Calculated properties

## ordered CdSe₀.₅Te₀.₅(11-20) slab [P3m1, #156], d_slab = 6.7 Å
HSE06@PBE results
IP: 6.1 eV

## In2AlGaP4 [Cm], (010) surface, 4.0 Å film
PBE0@PBE results
IP: 6.4 eV